compound; space group; system; functional; remark; result
V₄Bi₃YO₁₆; C222; -; r2SCAN meta-GGA; -; polaron-renormalized hole effective mass 5.3 m_e
amorphous La2Si2O7; -; Ni on Si's site, mean over sites, Fermi level at the valence band's top, against fcc Ni and Si; r2SCAN meta-GGA; "the same calculation in HSE06 failed its lab check; a learned potential made the glass"; "E_f (q = -1) 8.66 eV; E_f (q = -2) 10.57 eV; E_f (q = -3) 14.13 eV"
CaB₄S₇; Pmn2₁; B self-interstitial, optimal growth conditions for forming the defect; r2SCAN with HSE06 band edges; further charges may be stable; formation energy in the -3 charge state with the Fermi level at the valence band maximum 11.73 eV
GaAu₂Cu₄; Cmmm; 197Au Mössbauer spectrum; r2SCAN meta-GGA; -; "quadrupolar splitting for Au 1.97 mm/s; Vzz(Au) 17.7 ×10²¹ V/m²; η of the EFG at Au 0.55"
RhAuBr₄; C2/c; -; r2SCAN+rVV10; -; "Vzz(Au) -36.6 ×10²¹ V/m²; η of the EFG at Au 0.04; Au NQCC (absolute value) 484 MHz; highest NQR transition frequency for Au 242 MHz"
P63mc InN(10-10) on Pbca ZnAs(001); -; -; r2SCAN+rVV10 with HSE06 band edges; -; "VBO (InN − ZnAs) -1.24 eV; CBO (InN − ZnAs) -1.46 eV"
Ni₃Mn₂VP₆O₂₄; P1; -; r2SCAN+U; -; magnetic moment 0.36 μB per atom
Fm-3m PbS(111) on Pmn21 Cu3PSe4(010); -; -; r2SCAN+rVV10 with HSE06 band edges; this method missed its lab check; CBO (PbS − Cu₃PSe₄) 0.05 eV
Pnnm FeSe2(010) on I-42d SiO2(100); -; -; r2SCAN+rVV10 with HSE06 band edges; -; "VBO (FeSe₂ − SiO₂) 3.85 eV; CBO (FeSe₂ − SiO₂) -2.42 eV"
Pd₃Ni; P6₃/mmc; -; r2SCAN with spin–orbit coupling; -; orbital contribution to the Pd magnetic moment with spins oriented along the c axis 0.033 μ_B
CrNi9Al2; P4/mmm; -; r2SCAN with spin–orbit coupling; -; "MAE per unit volume 0.23 MJ/m³; magnetocrystalline energy 0.19 meV per magnetic atom"
HfIr2Au; P4/mmm; -; r2SCAN meta-GGA; -; "Ir NQCC (absolute value) 169 MHz; highest NQR transition frequency for Ir 84.7 MHz; Vzz(Au) -3.59 ×10²¹ V/m²; η of the EFG at Au 0.00; Au NQCC (absolute value) 47.5 MHz; highest NQR transition frequency for Au 23.7 MHz"
CuAu-ordered Ga2SbAs; P-4m2; interstitial Sb, in the growth that favours it most; r2SCAN+rVV10 with HSE06 band edges; -; defect formation energy at mid-gap 3.05 eV
Ga₂Na₈O₇; P2₁/c; Co substituting for Ga, Wyckoff 4e, fractional coordinates (0.19, 0.72, 0.15), defect formation energy minimized over allowed chemical potentials; r2SCAN with HSE06 band edges; -; formation energy in the 0 charge state with the Fermi level at the valence band maximum 0.09 eV
Sr5Sn3; I4/mcm; holes; r2SCAN with spin–orbit coupling; The undoped crystal's own electrons and holes change the coefficient by 10 μV/K or more up to 10²¹ per cm³ at 300 K, up to 10²¹ at 600 K and up to 10²¹ at 900 K, and the second set's often at heavier doping and lower temperature too. Those values, of which some even have their sign reversed, hang on the overlap, and on giving electrons and holes the same relaxation time. r2SCAN can close a real gap. HSE06 gives these bands no gap; Seebeck coefficient at 900 K and a carrier concentration of 1e+21 cm⁻³ 11 uV/K
BiAl2Se4; P4/nnc; -; HSE06 with spin–orbit coupling; -; σ/τ (undoped, 900 K) 2e-05 ×10¹⁸ per Ω m s
L10 PtMn; -; -; r2SCAN with spin–orbit coupling; -; "MAE per unit volume 0.71 MJ/m³; magnetocrystalline energy 0.13 meV per magnetic atom"
CoZrAs; Pnma; -; r2SCAN meta-GGA; The state that began with all its spins parallel has lost its moments, and lies 2.0 meV per spin above this order in r2SCAN, which is far less than parallel spins do in the model. So its spins don't follow the model, and none of these values can be relied on; mean spins by Hirshfeld partitioning (Co) 0.50 μB
BiIrSr₄; C2/c; -; r2SCAN meta-GGA; -; spin polarization P at the Fermi energy -10 %
TaTi–SiO₂ interface; -; -; r2SCAN meta-GGA; "a learned potential made the glass; the effective work function missed its lab check"; work per unit area to separate the interface without relaxation 2.878 J/m²
Ti₀.₈Al₀.₂O₁.₉/GaN gate stack; -; -; r2SCAN with hybrid band edges; "a learned potential made the glass; this method missed its lab check"; VBO (GaN − Ti₀.₈Al₀.₂O₁.₉) 1.079 eV
AlCu₃Y₃; C2/m; -; r2SCAN meta-GGA; -; "Drude plasma energy ħΩ_p 2.43 eV; rms Fermi velocity ⟨v_F²⟩^(1/2) 2.53 ×10⁵ m/s; ρλ 22.9 ×10⁻¹⁶ Ω m²; ħω_p,min 1.47 eV; largest principal plasma frequency 3.54 eV; ρ0λ along the best axis 11.0 ×10⁻¹⁶ Ω m²"
GeSbS; Pnna; -; HSE06 with spin–orbit coupling; -; intrinsic S at T = 900 K (DOS scattering model) -957 uV/K
tetragonal MnFeAs; P4/nmm; neutral Fe vacancy, Fe-rich; r2SCAN meta-GGA; -; formation energy E_f 0.10 eV